First-principles data

With DFT-HSE06, we obtain for Cs2RbNa15As6 [P31m] a median energy of optical transitions of 3.153 eV.
With DFT-HSE06, we obtain for trisilver phosphate [R3c, #161] (remark: doubtful) a median energy of optical transitions of 10.62 eV.
With mTASK, we obtain for the As_Al[0] defect (site 1 of 3) in GaAl5As6 [P-4m2, #115] (48-atom simulation cell) a median energy of optical transitions of 5.803 eV.
With v2-sregTM, we obtain for LiCaSb [Pnma, #62] a median energy of optical transitions of 3.353 eV.
With DFT-r2SCAN, we obtain for YGa3Al2N6 [P2, #3] a median energy of optical transitions of 7.369 eV.
Calculations on Zr2TiS3Se3 [R3] with r2SCAN+D3(BJ) yield a median energy of optical transitions of 2.631 eV.
With revTPSS, we obtain for ordered Zn0.5Cd0.5Se [Pmn21, #31] a median energy of optical transitions of 4.977 eV.
Calculations on SnGeO3 [R-3] with MVS yield a median energy of optical transitions of 7.868 eV.
With DFT-PBEsol, we obtain for NaAgAlBS4 [C2, #5] a median energy of optical transitions of 6.025 eV.
With DFT-r2SCAN, we obtain for the V_O[0] defect (next to 1 Ge, 1 Hf and 1 Sn) in HfSn2GeO8 [Immm, #71] (24-atom simulation cell) a median energy of optical transitions of 8.208 eV.
Calculations on Se2O [C2, #5] with rev-vdW-DF2 yield a median energy of optical transitions of 3.233 eV.
Calculations on Cs2LiSb [Cmcm, #63] with DFT-HSE06 yield a median energy of optical transitions of 3.300 eV.
Calculations on cobalt arsenide sulfide [P213, #198] with DSH yield a median energy of optical transitions of 4.303 eV.
With LAK, we obtain for Tl3AgH4 [Imm2, #44] a median energy of optical transitions of 3.412 eV.
Calculations on Au2GeO3 [Cc] with DFT-PBEsol yield a median energy of optical transitions of 4.672 eV.
Calculations on Na2LaTcN4 [C2, #5] with DFT-r2SCAN yield a median energy of optical transitions of 4.715 eV.
Calculations on Ca2MgTeS2 [Immm, #71] with DFT-HSE06 yield a median energy of optical transitions of 6.790 eV.
With DFT-PBEsol, we obtain for Na2Sb2Se3S [Pm] a median energy of optical transitions of 3.156 eV and a mixing energy relative to NaSbSe2 and NaSbS2 in the R-3m structure of 4.094 meV/atom.
With DFT-r2SCAN, we obtain for the I_Cl defect (site 1 of 2) in Cs2NiBrCl5 [I4mm, #107] (20% I doping) (remark: doubtful: two programs disagree under PBEsol) a median energy of optical transitions of 2.927 eV.
With MN12-SX, we obtain for magnesium orthovanadate [R-3m, #166] a median energy of optical transitions of 9.113 eV.
Calculations on BaBiCuS3 [Cmcm] with DFT-r2SCAN yield a median energy of optical transitions of 4.690 eV.
Calculations on CsHg2TlTe4 [I222, #23] with DFT-PBEsol yield a median energy of optical transitions of 2.905 eV.
With rev-vdW-DF2, we obtain for VS2H [R3m, #160] a median energy of optical transitions of 3.486 eV.
With DFT-HSE06, we obtain for Ca2Ag3AuSi2S8 [P2, #3] a median energy of optical transitions of 6.542 eV.